DFT results

crystal  space group  functional  Mg-site V$_{zz}$ [×10²¹ V/m²]  asymmetry parameter of the electric field gradient at Mg  abs(C$_{Q}$) for Mg [MHz]  highest zero-field quadrupole resonance frequency of the Mg nuclei [MHz]
orthorhombic MgTi$_{5}$Ir$_{6}$  Immm  DFT-r2SCAN  0.11  0.84  0.518  0.141